First-principles data

Formula	System	Method	Remark	Result
perovskite CaTiO3 with 2 Na substituting for Ca and 1 O vacancy per 8 formula units	stress-free P1 cell, most stable ordering found, pseudocubic frame with a ≤ b ≤ c, single-domain state at 0 K, strain held fixed	DFT (PBEsol)	the same calculation in r2SCAN+rVV10 missed its lab check; the perovskite cell's tilts and polarity may come from its cation order; seems to include a switch that may be irreversible; the cell is polar, so this may be a frozen ferroelectric's response; r2SCAN+rVV10 overestimates undoped CaTiO3's permittivity	c-axis relative permittivity between −1 and +1 MV/cm 169; induced polarization at 1 MV/cm in the stiffer direction along the c axis 11.81 μC/cm²; U_stored (1 MV/cm, E ∥ c, stiffer polarity) 3.94 J/cm³; change in c-axis polarization on applying 1 MV/cm along c with the softer polarity 17.97 μC/cm²; c-axis energy storage density (ESD) at 1 MV/cm for the softer polarity 4.12 J/cm³
Ba-substituted rocksalt SrO (8 Ba_Sr per 16-f.u. cell)	monodomain at 0 K and constant strain, one unstressed quasi-random configuration, SG P1, pseudocubic lattice parameters a ≤ b ≤ c	DFT (PBEsol)	not checked against measurements	dielectric constant along a between fields of ±1 MV/cm 62.9; P(1 MV/cm) − P(0) along a in the stiffer sense 5.26 μC/cm²; ESD at 1 MV/cm along a (stiffer bias polarity) 2.36 J/cm³; induced dipole moment per unit volume along a at 1 MV/cm (softer bias polarity) 5.70 μC/cm²; energy storage density (ESD) at 1 MV/cm in the softer of the ±a directions 2.63 J/cm³
perovskite-phase SrHfO3 with Zn occupying 1 of the Hf sites and La occupying 2 of the Sr sites in 8 formula units	stress-free P1 cell, most stable ordering found, pseudocubic frame with a ≤ b ≤ c, single-domain state at 0 K, strain held fixed	DFT (LDA)	not checked against measurements	dielectric constant along a between fields of ±1 MV/cm 28.3; P(1 MV/cm) − P(0) along a in the stiffer sense 2.41 μC/cm²; ESD at 1 MV/cm along a (stiffer bias polarity) 1.20 J/cm³; induced dipole moment per unit volume along a at 1 MV/cm (softer bias polarity) 2.42 μC/cm²; energy storage density (ESD) at 1 MV/cm in the softer of the ±a directions 1.21 J/cm³
perovskite-type BaZrO3 with 2 Nd and 1 vacancy, both on the Ba sublattice, per 8 formula units	lowest-total-energy arrangement found, relaxed lattice and positions, Pmm2, c ≥ b ≥ a pseudocubic, uniform single domain at 0 K, cell held fixed	r2SCAN+rVV10 with PBEsol's Born charges and ε∞	not checked against measurements; the cell is polar, so this may be a frozen ferroelectric's response	c-axis relative permittivity between −1 and +1 MV/cm 41.5; induced dipole moment per unit volume along c in a 1 MV/cm field 3.59 μC/cm²; stored energy density U under an electric field of 1 MV/cm along c 1.81 J/cm³
TiO2 (anatase, 16 f.u.) with La on 1 of the Ti sites and Cl on 1 of the O sites	most stable ordering identified (P1), optimized at zero stress, undistorted anatase axes labeled so that a ≤ b, single-domain state at 0 K and fixed strain	DFT (LDA)	the same calculation in r2SCAN+rVV10 missed its lab check; the cell is polar, so this may be a frozen ferroelectric's response	b-axis relative permittivity between −1 and +1 MV/cm 39.4; field-induced polarization along b at 1 MV/cm 3.40 μC/cm²; stored energy density U under an electric field of 1 MV/cm along b 1.70 J/cm³
perovskite-phase CaTiO3 with La occupying 4 of the Ca sites and Sc occupying 4 of the Ti sites in 8 formula units	monodomain at 0 K and constant strain, one unstressed quasi-random configuration, SG P1, pseudocubic lattice parameters a ≤ b ≤ c	DFT (PBEsol)	the same calculation in r2SCAN+rVV10 missed its lab check; the perovskite cell's tilts and polarity may come from its cation order; seems to include a switch that may be irreversible; the cell is polar, so this may be a frozen ferroelectric's response; r2SCAN+rVV10 overestimates undoped CaTiO3's permittivity	b-axis relative permittivity between −1 and +1 MV/cm 90.0; field-induced polarization at 1 MV/cm along the b axis, for the stiffer field polarity 4.43 μC/cm²; energy-storage density W at E = 1 MV/cm (E ∥ b, stiffer polarity) 2.06 J/cm³; b-axis polarization induced by a 1 MV/cm field of the softer polarity 11.32 μC/cm²; volumetric capacitive energy density at 1 MV cm⁻¹ along b, for the field sign giving the larger induced polarization 3.21 J/cm³
rutile-phase TiO2 containing 1 Mg and 1 W in place of Ti atoms per 16 formula units	lowest-energy configuration found, zero stress, Fmm2, ideal rutile axes a ≤ b, single domain at 0 K, clamped strain	r2SCAN+rVV10 with PBEsol's Born charges and ε∞	this method missed its lab check; functionals disagree on how polar it is; the cell is polar, so this may be a frozen ferroelectric's response; undoped rutile TiO2 comes out much too soft	c-axis relative permittivity between −1 and +1 MV/cm 220; induced polarization at 1 MV/cm in the stiffer direction along the c axis 17.55 μC/cm²; U_stored (1 MV/cm, E ∥ c, stiffer polarity) 7.38 J/cm³; change in c-axis polarization on applying 1 MV/cm along c with the softer polarity 21.14 μC/cm²; c-axis energy storage density (ESD) at 1 MV/cm for the softer polarity 9.30 J/cm³
perovskite SrZrO3 with 4 Hf for Zr in 8 formula units	one quasi-random cell, stress-free, space group P-1, pseudocubic axes a ≤ b ≤ c, single domain at 0 K and fixed strain	DFT (LDA)	not checked against measurements	dielectric constant along a between fields of ±1 MV/cm 32.1; induced polarization P_ind (1 MV/cm, E ∥ a) 2.76 μC/cm²; volumetric energy density on charging to 1 MV cm⁻¹ along a 1.38 J/cm³
NaTaO3 in its perovskite form	monodomain epitaxial (111) film, misfit strain -2%, P21/c symmetry, a ≤ b ≤ c in pseudocubic notation, at 0 K and constant strain	r2SCAN+rVV10 with PBEsol's Born charges and ε∞	this method missed its lab check; the soft mode is very sensitive to the pseudopotentials	out-of-plane dielectric constant between fields of ±1 MV/cm 109; induced polarization along the film normal at E = 1 MV/cm 9.54 μC/cm²; out-of-plane energy storage density at 1 MV/cm 4.72 J/cm³
rutile TiO2 supercell (16 formula units) containing 1 interstitial Li plus 1 La substituting for Ti	lowest-energy configuration found, relaxed to zero stress, space group P1, ideal rutile axes with a ≤ b, single domain at 0 K and constant strain	r2SCAN+rVV10 with PBEsol's Born charges and ε∞	this method missed its lab check; the rutile cell is partly reconstructed; the rutile cell can't hold a distortion that may lower it; undoped rutile TiO2 comes out much too soft	c-axis relative permittivity between −1 and +1 MV/cm 188; induced polarization at 1 MV/cm in the stiffer direction along the c axis 16.00 μC/cm²; U_stored (1 MV/cm, E ∥ c, stiffer polarity) 7.76 J/cm³; change in c-axis polarization on applying 1 MV/cm along c with the softer polarity 17.13 μC/cm²; c-axis energy storage density (ESD) at 1 MV/cm for the softer polarity 8.41 J/cm³
RP-phase Sr4Ti3O10	(001) film clamped to the lattice of LaNiO3, space group Cmce, the ideal Ruddlesden-Popper cell's axes a ≤ b, single domain at 0 K and fixed strain	r2SCAN+rVV10 with PBEsol's Born charges and ε∞	this method missed its lab check; the Ruddlesden-Popper cell can't hold tilts that may lower it	out-of-plane dielectric constant between fields of ±1 MV/cm 53.1; induced polarization along the film normal at E = 1 MV/cm 4.62 μC/cm²; out-of-plane energy storage density at 1 MV/cm 2.30 J/cm³
perovskite-type CaTiO3 co-doped on the Ca sublattice with 1 La and 1 Li per 8 formula units	lowest-energy config. found, stress = 0, SG Pm, pseudocubic a ≤ b ≤ c, single domain, 0 K, const. strain	r2SCAN+rVV10 with PBEsol's Born charges and ε∞	this method missed its lab check; the perovskite cell's tilts and polarity may come from its cation order; seems to include a switch that may be irreversible; the cell is polar, so this may be a frozen ferroelectric's response; r2SCAN+rVV10 overestimates undoped CaTiO3's permittivity	b-axis relative permittivity between −1 and +1 MV/cm 161; field-induced polarization at 1 MV/cm along the b axis, for the stiffer field polarity 9.11 μC/cm²; energy-storage density W at E = 1 MV/cm (E ∥ b, stiffer polarity) 4.01 J/cm³; b-axis polarization induced by a 1 MV/cm field of the softer polarity 19.23 μC/cm²; volumetric capacitive energy density at 1 MV cm⁻¹ along b, for the field sign giving the larger induced polarization 8.97 J/cm³
halite-structure MgO with 2 Ti plus 4 Li on the Mg sublattice, 16 formula units per cell	lowest-energy arrangement found, stress-free relaxation, SG C2/m, pseudocubic axes chosen so a ≤ b ≤ c, single domain at 0 K with strain fixed	DFT (PBEsol)	not checked against measurements; r2SCAN+rVV10 misses the rise in permittivity seen in real (Be,Mg)O films	c-axis relative permittivity between −1 and +1 MV/cm 16.5; induced dipole moment per unit volume along c in a 1 MV/cm field 1.38 μC/cm²; stored energy density U under an electric field of 1 MV/cm along c 0.69 J/cm³
rutile TiO2 with 1 Er for Ti and 1 interstitial H in 16 formula units	lowest arrangement found, stress-free, space group P1, the ideal rutile cell's axes a ≤ b, single domain at 0 K and fixed strain	DFT (PBEsol)	the same calculation in r2SCAN+rVV10 missed its lab check; the rutile cell can't hold a distortion that may lower it; seems to include a switch that may be irreversible; the cell is polar, so this may be a frozen ferroelectric's response; undoped rutile TiO2 comes out much too soft	c-axis relative permittivity between −1 and +1 MV/cm 336; induced polarization at 1 MV/cm in the stiffer direction along the c axis 18.15 μC/cm²; U_stored (1 MV/cm, E ∥ c, stiffer polarity) 7.68 J/cm³; change in c-axis polarization on applying 1 MV/cm along c with the softer polarity 41.22 μC/cm²; c-axis energy storage density (ESD) at 1 MV/cm for the softer polarity 14.87 J/cm³
16-formula-unit rock-salt MgO supercell with 1 Al_Mg and 1 N_O	lowest-energy arrangement found, stress-free relaxation, SG I4mm, pseudocubic axes chosen so a ≤ b ≤ c, single domain at 0 K with strain fixed	DFT (PBEsol)	not checked against measurements; r2SCAN+rVV10 misses the rise in permittivity seen in real (Be,Mg)O films	c-axis relative permittivity between −1 and +1 MV/cm 11.6; induced dipole moment per unit volume along c in a 1 MV/cm field 0.94 μC/cm²; stored energy density U under an electric field of 1 MV/cm along c 0.47 J/cm³
perovskite-phase BaTiO3 with Sr occupying 1 of the Ba sites and Hf occupying 1 of the Ti sites in 8 formula units	one quasi-random atomic arrangement, lattice vectors frozen at their stress-free values, symmetry R3m, pseudo-cubic axes a, b, c from shortest to longest, one domain at 0 K	DFT (LDA)	the same calculation in r2SCAN+rVV10 missed its lab check; seems to include a switch that may be irreversible; the cell is polar, so this may be a frozen ferroelectric's response	c-axis relative permittivity between −1 and +1 MV/cm 234; induced polarization at 1 MV/cm in the stiffer direction along the c axis 4.52 μC/cm²; U_stored (1 MV/cm, E ∥ c, stiffer polarity) 2.14 J/cm³; change in c-axis polarization on applying 1 MV/cm along c with the softer polarity 36.66 μC/cm²; c-axis energy storage density (ESD) at 1 MV/cm for the softer polarity 6.39 J/cm³
perovskite SrTiO3 with 2 Nd for Sr and 2 Al for Ti in 8 formula units	one quasi-random cell, stress-free, space group Cm, pseudocubic axes a ≤ b ≤ c, single domain at 0 K and fixed strain	r2SCAN+rVV10 with PBEsol's Born charges and ε∞	this method missed its lab check; functionals disagree on whether it's polar; seems to include a switch that may be irreversible; the cell is polar, so this may be a frozen ferroelectric's response; omits the quantum motion that keeps real SrTiO3 non-polar	dielectric constant along a between fields of ±1 MV/cm 127; P(1 MV/cm) − P(0) along a in the stiffer sense 8.90 μC/cm²; ESD at 1 MV/cm along a (stiffer bias polarity) 3.58 J/cm³; induced dipole moment per unit volume along a at 1 MV/cm (softer bias polarity) 13.38 μC/cm²; energy storage density (ESD) at 1 MV/cm in the softer of the ±a directions 3.76 J/cm³
perovskite SrZrO3 with 2 Sn for Zr in 8 formula units	one quasi-random cell, stress-free, space group P21/m, pseudocubic axes a ≤ b ≤ c, single domain at 0 K and fixed strain	DFT (PBEsol)	not checked against measurements	dielectric constant along a between fields of ±1 MV/cm 33.5; induced polarization P_ind (1 MV/cm, E ∥ a) 2.87 μC/cm²; volumetric energy density on charging to 1 MV cm⁻¹ along a 1.45 J/cm³
perovskite CaTiO3 with 2 Na for Ca and 2 Nb for Ti in 8 formula units	one quasi-random cell, stress-free, space group P1, pseudocubic axes a ≤ b ≤ c, single domain at 0 K and fixed strain	DFT (LDA)	the same calculation in r2SCAN+rVV10 missed its lab check; the perovskite cell's tilts and polarity may come from its cation order; the cell is polar, so this may be a frozen ferroelectric's response; r2SCAN+rVV10 overestimates undoped CaTiO3's permittivity	dielectric constant along a between fields of ±1 MV/cm 107; P(1 MV/cm) − P(0) along a in the stiffer sense 8.98 μC/cm²; ESD at 1 MV/cm along a (stiffer bias polarity) 4.15 J/cm³; induced dipole moment per unit volume along a at 1 MV/cm (softer bias polarity) 9.78 μC/cm²; energy storage density (ESD) at 1 MV/cm in the softer of the ±a directions 4.53 J/cm³
superlattice of alternating (111) layers of perovskite CaTiO3 and CaZrO3	1/1 cation-layer stacking, stress-free P21/c structure, a_pc ≤ b_pc ≤ c_pc, monodomain, fixed strain, T = 0 K	DFT (PBEsol)	the same calculation in r2SCAN+rVV10 missed its lab check; r2SCAN+rVV10 overestimates undoped CaTiO3's permittivity	k value normal to the layers between fields of ±1 MV/cm 60.8; induced polarization P_ind (1 MV/cm, E ⊥ layers) 5.29 μC/cm²; energy storage density (ESD) for a cross-plane field of 1 MV/cm 2.63 J/cm³
perovskite CaTiO3 with 1 La for Ca and 1 Sc for Ti in 8 formula units	one quasi-random cell, stress-free, space group P1, pseudocubic axes a ≤ b ≤ c, single domain at 0 K and fixed strain	DFT (LDA)	the same calculation in r2SCAN+rVV10 missed its lab check; the perovskite cell's tilts and polarity may come from its cation order; functionals disagree on how polar it is; the cell is polar, so this may be a frozen ferroelectric's response; r2SCAN+rVV10 overestimates undoped CaTiO3's permittivity	dielectric constant along a between fields of ±1 MV/cm 121; P(1 MV/cm) − P(0) along a in the stiffer sense 10.58 μC/cm²; ESD at 1 MV/cm along a (stiffer bias polarity) 4.50 J/cm³; induced dipole moment per unit volume along a at 1 MV/cm (softer bias polarity) 10.72 μC/cm²; energy storage density (ESD) at 1 MV/cm in the softer of the ±a directions 4.48 J/cm³
RP-phase Ca4Ti3O10	(001) film at +2% biaxial strain, space group Pc, the ideal Ruddlesden-Popper cell's axes a ≤ b, single domain at 0 K and fixed strain	r2SCAN+rVV10 with PBEsol's Born charges and ε∞	this method missed its lab check; the Ruddlesden-Popper cell can't hold tilts that may lower it; the cell is polar, so this may be a frozen ferroelectric's response	out-of-plane dielectric constant between fields of ±1 MV/cm 29.3; out-of-plane induced polarization at 1 MV/cm (stiffer sense) 2.50 μC/cm²; out-of-plane energy storage density at 1 MV/cm (stiffer polarity) 1.25 J/cm³
superlattice of alternating (001) layers of perovskite SrTiO3 and CaTiO3	1 and 3 cation planes in turn, stress-free, space group Pmc21, pseudocubic axes a ≤ b, single domain at 0 K and fixed strain	DFT (LDA)	the same calculation in r2SCAN+rVV10 missed its lab check; the cell is polar, so this may be a frozen ferroelectric's response; omits the quantum motion that keeps real SrTiO3 non-polar	k value normal to the layers between fields of ±1 MV/cm 148; induced polarization P_ind (1 MV/cm, E ⊥ layers) 13.05 μC/cm²; energy storage density (ESD) for a cross-plane field of 1 MV/cm 5.67 J/cm³